| crystal | symmetry | functional | result |
|---|---|---|---|
| Mn3PaO6 | P1 | hybrid DFT (HSE06) | computed band gap Eg 2.40 eV |
| B2MoNi | Pnma | DFT (r2SCAN) | calculated density 8.05 g/cm^3; decomposition energy (negative if stable) -3 meV atom⁻¹; cohesive energy 6.08 eV atom⁻¹; D(EF) 0.28 per eV per atom |
| HgLiMg3(151) slab | Cmcm | DFT (r2SCAN) | specific surface energy 0.73 J/m² |
| La4GeP2 | Cmcm | DFT (r2SCAN) | imaginary part of the interband dielectric function averaged over 800–2500 nm 12.5; mean absorption cross section per unit volume of a small sphere in water at wavelengths from 700 to 1350 nm 6.5 μm² per μm³; mean absorption cross section per unit volume of a small sphere in water at wavelengths from 400 to 700 nm 13.1 μm² per μm³ |